Calculated properties

## Sc2GaF9 (P-3m1)
HSE06 results
remark: doubtful: it includes the strain energy of another functional's geometry
E_form: -3.74 eV atom⁻¹

## Pd7SnGe2(1 0 0) slab (I4/mmm), 8.0 Å thick
mBEEF results
E_vac − EF: 4.62 eV

## K3CuC4N4 (R3c)
HSE06 results
a-axis length: 9.896 Å
cell parameter along the c axis: 17.07 Å

## Ga2ScAlO6 (R3)
HSE06 results
atomic volume: 9.9 Å^3/atom